Task: estimate the r²SCAN+SOC result for Ca2LaS3 in P-3m1.
Answer: atomic volume 23.9 Å3/atom